Simulation summary

| crystal | symmetry | functional | remark | result | measured |
|---|---|---|---|---|---|
| ilmenite sodium metaantimonate | - | HSE06+D3(BJ)-ATM | - | theoretical band gap 4.55 eV | band gap 3.6 eV (ilmenite) |
| NbTaNa₂O₆ | P4/mmm | DFT (PBEsol) | doubtful | hole mass (harmonic mean over directions) 1.597 m_e | - |
| BiSbTe₃ | P2/m | r2SCAN+rVV10 | doubtful: the gap is so narrow that the bands may be inverted | electron effective mass 0.08 m_e | - |
| SnVNb₂ | Ama2 | PET-MAD-S 1.6 (machine-learned potential) | - | shear modulus (Hill average) 50.07 GPa; Young's modulus (Hill average) 134.3 GPa; highest zone-centre vibration of the computed cell 236.3 cm⁻¹; energy of mixing from V3Sn and Nb3Sn in the Pm-3n structure 34.14 meV/atom; Poisson's ratio (Hill average) 0.342; longitudinal speed of sound in a polycrystal 4.967 km/s | - |